Simulation summary

monoclinic HfO2 (P21/c), S on O's site next to interstitial H, charge +3, at a 3-fold site of O, C1 symmetry, local vibrational mode: the highest of 2, mainly a stretch of O-H by HSE06 at r²SCAN's lattice => harmonic wavenumber 3579 1/cm
gas-phase protolysis Pt(MeCp)(CH3)3 + CH3OH → Pt(CH3O)(MeCp)(CH3)2 + CH4 by PW6B95-D3(BJ)//ωB97X-D3(BJ) (remark: the same calculation in ωB97M-V missed its lab check on transition metals' reaction enthalpies) => Δ_rH(298 K) 17.2 kJ/mol